Q: What does r²SCAN give for orthorhombic MgInCrSe4 (Imma, no. 74)?
A: The bulk modulus is 64 GPa.

Task: estimate the r²SCAN result for the H_i defect in monoclinic Ni5Pt7 (C2/m, no. 12).
Answer: binding energy of one added H atom -0.22 eV, volume that one added H atom takes up 3.1 Å³, change of the cell's net moment with one H atom added -0.60 μB and net moment lost on adding one H atom 0.60 μB

Task: estimate the DD-r²SCANH with spin-orbit coupling result for zincblende zinc sulfide (F-43m, no. 216).
Answer: calculated band gap 3.9 eV
Experiment gives ZnS (F-43m) a band gap of 3.6 eV (β, 0 K).

Q: What does r²SCAN give for the (001) face of tetragonal HfTaSe (P4/nmm, no. 129)?
A: The work function is 4.0 eV.